Calculated properties

According to r²SCAN on rescaled PBEsol geometries, a freestanding (100) thin film (t = 0.69 nm) of nickel (space group Fm3̄m, #225) (conduction along [011] at 300 K, 4 atomic planes thick) (remark: not checked against measurements) has a ballistic conductance per unit width at E − E_F = -0.2 eV of 14.7 G₀/nm, a ballistic conductance per unit width at E − E_F = -0.1 eV of 14.7 G₀/nm, a ballistic conductance per unit width at E − E_F = +0.1 eV of 14.0 G₀/nm and a ballistic conductance per unit width at E − E_F = +0.2 eV of 13.7 G₀/nm.